Calculated properties

Formula	Symmetry	System	Method	Result
SrPd4Si	Pmma	neutral Sr interstitial, 24-atom cell	r2SCAN+D3(BJ)-ATM	DOS near E$_F$ (about ±0.4 eV) 0.385 states/eV per atom
CoGe (cobalt monogermanide)	Pnma	(100) face, film thickness 13.4 Å	BEEF-vdW	DOS near E$_F$ (about ±0.2 eV) 0.782 states/eV per atom; spin polarization around the Fermi energy -28.47 %; maximum local spin moment 1.242 μB